Computed values

Compound  Space group  experimental value  Functional  Result
AgV2(PO4)3  #167  -  r²SCAN+U shifted to the HSE06 gap  refractive index at 589 nm (across c) 2.11; refractive index at 589 nm (along c) 2.36
Cu2(NO3)4·5H2O  #15  -  r²SCAN+rVV10 shifted to the HSE06 gap  refractive index at 589 nm (at 65° from a) 1.46; refractive index at 589 nm (along b) 1.68; refractive index at 589 nm (at 21° from c) 1.75
titanium(IV) oxide  #60  TiO2 (phase not stated): refractive index = 2.9 (single crystal, at 632.8 nm, along c); TiO2 (rutile, P42/mnm): refractive index = 2.616 (in the basal plane, visible light)  r²SCAN shifted to the HSE06 gap  refractive index at 589 nm (along a) 2.53; refractive index at 589 nm (along b) 2.50; refractive index at 589 nm (along c) 2.61
Cs2WF6  #164  -  r²SCAN+U shifted to the HSE06 gap  refractive index at 589 nm (across c) 1.62; refractive index at 589 nm (along c) 1.59
CsBrF2  #166  -  r²SCAN shifted to the HSE06 gap  refractive index at 589 nm (across c) 1.43; refractive index at 589 nm (along c) 1.72
Na2CdGe2S6  Cc  -  r²SCAN shifted to the HSE06 gap  refractive index at 589 nm (at 40° from a) 2.22; refractive index at 589 nm (at 48° from c) 2.24; refractive index at 589 nm (along b) 2.25
Ba4MnPu3O12  Fmm2  -  r²SCAN shifted to the HSE06 gap  refractive index at 589 nm (along a) 2.46; refractive index at 589 nm (along b) 2.28; refractive index at 589 nm (along c) 2.31
Ag2PuO4  #10  -  r²SCAN shifted to the HSE06 gap  refractive index at 589 nm (at 19° from c) 2.18; refractive index at 589 nm (at 46° from a) 2.34; refractive index at 589 nm (along b) 3.54
ScSbO4  #14  -  r²SCAN shifted to the HSE06 gap  refractive index at 589 nm (at 32° from c) 1.96; refractive index at 589 nm (along b) 1.97; refractive index at 589 nm (at 54° from a) 2.06
CaGeP2  #122  -  r²SCAN shifted to the HSE06 gap  refractive index at 589 nm (across c) 3.43; refractive index at 589 nm (along c) 3.25
C9H12ClN3O3Zn  #2  -  r²SCAN+rVV10 shifted to the HSE06 gap  refractive index at 589 nm (at 36° from b) 1.54; refractive index at 589 nm (at 24° from a) 1.84; refractive index at 589 nm (at 18° from c) 2.16
C8H2Ag5N5O9  #2  -  r²SCAN+rVV10 shifted to the HSE06 gap  refractive index at 589 nm (at 50° from b) 1.95; refractive index at 589 nm (at 24° from a) 2.16; refractive index at 589 nm (at 45° from c) 2.57
Cs3LiMg2Cl8  #164  -  r²SCAN+rVV10 shifted to the HSE06 gap  refractive index at 589 nm (across c) 1.63; refractive index at 589 nm (along c) 1.65
Na2SnGeO5  #129  -  r²SCAN shifted to the HSE06 gap  refractive index at 589 nm (across c) 1.76; refractive index at 589 nm (along c) 1.78
Ba2Cu3ScO6  #123  -  r²SCAN shifted to the HSE06 gap  refractive index at 589 nm (across c) 2.47; refractive index at 589 nm (along c) 2.02
LiCrGeTe3  #11  -  r²SCAN+rVV10 shifted to the HSE06 gap  refractive index at 589 nm (along b) 4.69; refractive index at 589 nm (at 26° from a) 3.91; refractive index at 589 nm (at 17° from c) 4.18
Tl2ICl  #160  -  r²SCAN shifted to the HSE06 gap with spin–orbit coupling  refractive index at 589 nm (across c) 2.46; refractive index at 589 nm (along c) 2.65
MgBr2·2H2O  C2/m  -  r²SCAN+rVV10 shifted to the HSE06 gap  refractive index at 589 nm (at 38° from c) 1.67; refractive index at 589 nm (along b) 1.68; refractive index at 589 nm (at 47° from a) 1.75
MnNb2S6  #12  -  r²SCAN+rVV10 shifted to the HSE06 gap  refractive index at 589 nm (nearly perpendicular to the ac plane) 2.86; refractive index at 589 nm (at 18° from a) 3.31; refractive index at 589 nm (at 45° from c) 4.20
BaYAuSe2S  #63  -  r²SCAN+rVV10 shifted to the HSE06 gap  refractive index at 589 nm (along a) 2.94; refractive index at 589 nm (along b) 2.85; refractive index at 589 nm (along c) 2.91
SrYAuSe2S  Cmcm  -  r²SCAN shifted to the HSE06 gap  refractive index at 589 nm (along a) 3.00; refractive index at 589 nm (along b) 2.92; refractive index at 589 nm (along c) 2.92
Ca2Ga2O5  #46  -  r²SCAN shifted to the HSE06 gap  refractive index at 589 nm (along a) 1.89; refractive index at 589 nm (along b) 1.87; refractive index at 589 nm (along c) 1.86
C22H18Cl4O4  #12  -  r²SCAN+rVV10 shifted to the HSE06 gap  refractive index at 589 nm (along b) 1.04; refractive index at 589 nm (at 10° from c) 1.97; refractive index at 589 nm (nearly perpendicular to the bc plane) 3.92
Sr3BiP  #62  -  r²SCAN+rVV10 shifted to the HSE06 gap  refractive index at 589 nm (along a) 3.85; refractive index at 589 nm (along b) 3.70; refractive index at 589 nm (along c) 3.68
C22H28Cl6O9  #160  -  r²SCAN+rVV10 shifted to the HSE06 gap  refractive index at 589 nm (across c) 1.67; refractive index at 589 nm (along c) 1.63
SrCuSbSe3  #11  -  r²SCAN+rVV10 shifted to the HSE06 gap  refractive index at 589 nm (at 25° from a) 3.47; refractive index at 589 nm (at 38° from c) 3.83; refractive index at 589 nm (along b) 3.84
PbBOF3  #14  -  r²SCAN shifted to the HSE06 gap with spin–orbit coupling  refractive index at 589 nm (at 5° from c) 1.79; refractive index at 589 nm (along b) 1.80; refractive index at 589 nm (nearly perpendicular to the bc plane) 1.82
In4Ti3Br12  #8  -  r²SCAN+U+rVV10 shifted to the HSE06 gap  refractive index at 589 nm (nearly perpendicular to the ab plane) 1.80; refractive index at 589 nm (along b) 2.27; refractive index at 589 nm (at 3° from a) 2.28
KAsClF3  P-1  -  r²SCAN shifted to the HSE06 gap  refractive index at 589 nm (at 50° from a) 1.57; refractive index at 589 nm (at 31° from c) 1.72; refractive index at 589 nm (at 12° from b) 1.74
KBa2ReO6  #14  -  r²SCAN shifted to the HSE06 gap  refractive index at 589 nm (at 9° from c) 2.16; refractive index at 589 nm (along b) 2.18; refractive index at 589 nm (nearly perpendicular to the bc plane) 2.18
K2LiPaTe4  #10  -  r²SCAN+rVV10 shifted to the HSE06 gap  refractive index at 589 nm (along b) 2.54; refractive index at 589 nm (at 37° from c) 2.73; refractive index at 589 nm (at 19° from a) 3.42
Ba2PrUO6  #87  -  r²SCAN+U shifted to the HSE06 gap  refractive index at 589 nm (across c) 2.01; refractive index at 589 nm (along c) 2.05